First-principles data

Ca$_2$LaNbO$_6$ (No. 146), ε$_{biax}$ = +2% in the (0001) plane, all other strains zero
functional: MACE-MPA-0 (machine-learned potential)
energy relative to the unstrained cell: 10.11 meV/atom
mean in-plane stress, positive in tension: 5.204 GPa

ZnS (zinc(II) sulfide) (No. 186), uniaxially strained by +0.5% along [1$\bar{1}$00]
functional: DFT-PBEsol
energy relative to the unstrained cell: 0.149 meV/atom
uniaxial stress, positive in tension: 0.502 GPa

9R-barium ruthenium trioxide, uniaxially strained by -2.4% along [11$\bar{2}$0]
functional: DFT-HSE06
energy relative to the unstrained cell: 3.661 meV/atom
uniaxial stress, positive in tension: -3.534 GPa

Mo3S3Se2Te (Cm), -1.5% biaxial strain in the (001) plane
functional: rVV10
energy relative to the unstrained cell: 6.060 meV/atom
mean in-plane stress, positive in tension: -3.171 GPa